crystal	symmetry	theory	result
BaCd2SbAs	P3m1	r2SCAN+rVV10	Cd–As nearest-neighbor distance 2.81 Å; Cd–Sb nearest-neighbor distance 2.84 Å; Ba–As nearest-neighbor distance 3.32 Å
Ag2CuSn	F-43m	r2SCAN	first-neighbor distance r(Ag–Ag) 2.83 Å; Ag–Cu nearest-neighbor distance 2.83 Å; Ag–Sn nearest-neighbor distance 2.83 Å
CsRb2OsCl8	P2/m	r2SCAN+rVV10	Os–Cl nearest-neighbor distance 2.30 Å; Rb–Cl nearest-neighbor distance 3.09 Å; Cs–Cl nearest-neighbor distance 3.38 Å
Ca2FeGe2	C2/m	r2SCAN	Fe–Ge nearest-neighbor distance 2.48 Å; Ca–Ge nearest-neighbor distance 2.98 Å
NbVRh	Imma	r2SCAN	first-neighbor distance r(V–V) 2.46 Å; V–Rh nearest-neighbor distance 2.51 Å; Nb–V nearest-neighbor distance 2.87 Å
ScIrCl6	C2	r2SCAN+rVV10	Ir–Cl nearest-neighbor distance 2.36 Å; Sc–Cl nearest-neighbor distance 2.48 Å
CaPt(PO4)2	P-3	r2SCAN	P–O nearest-neighbor distance 1.51 Å; Pt–O nearest-neighbor distance 1.99 Å; Ca–O nearest-neighbor distance 2.74 Å
HgBeTe2	Cm	r2SCAN+rVV10	Be–Te nearest-neighbor distance 2.42 Å; Hg–Te nearest-neighbor distance 2.80 Å
Ba2Al4Ge3Si	P-4m2	r2SCAN	Al–Ge nearest-neighbor distance 2.63 Å; Al–Si nearest-neighbor distance 2.63 Å; Ba–Ge nearest-neighbor distance 3.40 Å
Tl2CeI4Br2	C2/m	r2SCAN+rVV10	Ce–Br nearest-neighbor distance 2.76 Å; Ce–I nearest-neighbor distance 3.01 Å; Tl–Br nearest-neighbor distance 3.36 Å
KMnSbI6	P312	r2SCAN+U+rVV10	Mn–I nearest-neighbor distance 2.92 Å; Sb–I nearest-neighbor distance 3.03 Å; K–I nearest-neighbor distance 3.44 Å
K2Cu2OsO6	R-3m	r2SCAN	Cu–O nearest-neighbor distance 1.84 Å; Os–O nearest-neighbor distance 1.88 Å; K–O nearest-neighbor distance 2.78 Å
AmOF	R-3m	r2SCAN	Am–O nearest-neighbor distance 2.32 Å; Am–F nearest-neighbor distance 2.52 Å
LaGaSn	P3m1	r2SCAN	Ga–Sn nearest-neighbor distance 2.73 Å; La–Ga nearest-neighbor distance 3.09 Å
La3Fe2Ge7	Cmmm	r2SCAN	Fe–Ge nearest-neighbor distance 2.39 Å; La–Ge nearest-neighbor distance 3.10 Å
C16H10F4O2S2	C2/c	r2SCAN+rVV10	C–H nearest-neighbor distance 1.08 Å; C–O nearest-neighbor distance 1.22 Å; C–F nearest-neighbor distance 1.36 Å; first-neighbor distance r(C–C) 1.37 Å; C–S nearest-neighbor distance 1.71 Å
C3H10Br3NSn	P2_1	r2SCAN+rVV10	N–H nearest-neighbor distance 1.03 Å; H–C nearest-neighbor distance 1.09 Å; Sn–Br nearest-neighbor distance 2.69 Å
Sc3ZrCu2	P4/mmm	r2SCAN	Sc–Cu nearest-neighbor distance 2.80 Å; first-neighbor distance r(Zr–Zr) 3.23 Å
Fr3LaCl6	P4_2/m	r2SCAN+rVV10	La–Cl nearest-neighbor distance 2.77 Å; Fr–Cl nearest-neighbor distance 3.47 Å
VPd4Cu	Pmmm	r2SCAN	first-neighbor distance r(Pd–Pd) 2.66 Å; Pd–Cu nearest-neighbor distance 2.70 Å; V–Pd nearest-neighbor distance 2.70 Å
Pd5Bi4	I4/m	r2SCAN	Pd–Bi nearest-neighbor distance 2.75 Å; first-neighbor distance r(Pd–Pd) 2.86 Å
C16H17ClN2O3	P-1	r2SCAN+rVV10	H–N nearest-neighbor distance 1.01 Å; H–O nearest-neighbor distance 1.02 Å; C–H nearest-neighbor distance 1.08 Å; C–O nearest-neighbor distance 1.24 Å; C–N nearest-neighbor distance 1.33 Å; first-neighbor distance r(C–C) 1.38 Å
NbFe2	Fd-3m	r2SCAN	first-neighbor distance r(Fe–Fe) 2.44 Å; Nb–Fe nearest-neighbor distance 2.86 Å
Cu9(PO4)8	P-1	r2SCAN	P–O nearest-neighbor distance 1.50 Å; Cu–O nearest-neighbor distance 1.82 Å
SrLaNi2	Amm2	r2SCAN	first-neighbor distance r(Ni–Ni) 2.40 Å; La–Ni nearest-neighbor distance 2.78 Å; Sr–Ni nearest-neighbor distance 3.17 Å
Co7Al3	C2/m	r2SCAN	first-neighbor distance r(Co–Co) 2.42 Å; Co–Al nearest-neighbor distance 2.43 Å
Mn5Rh6Zn	Immm	r2SCAN	Mn–Rh nearest-neighbor distance 2.61 Å; Rh–Zn nearest-neighbor distance 2.61 Å
MgAg2Ge	P4/mmm	r2SCAN	first-neighbor distance r(Ag–Ag) 2.91 Å; Mg–Ge nearest-neighbor distance 2.91 Å
TaZn2	P6_3/mmc	r2SCAN	first-neighbor distance r(Zn–Zn) 2.42 Å; Ta–Zn nearest-neighbor distance 2.90 Å
PdCuGe	C2/m	r2SCAN	first-neighbor distance r(Cu–Cu) 2.50 Å; Pd–Ge nearest-neighbor distance 2.50 Å
Ag2AuZn6	C2/m	r2SCAN	Ag–Zn nearest-neighbor distance 2.63 Å; Au–Zn nearest-neighbor distance 2.63 Å
La2ScIn2	C2/m	r2SCAN	Sc–In nearest-neighbor distance 2.91 Å; first-neighbor distance r(In–In) 2.94 Å; La–In nearest-neighbor distance 3.40 Å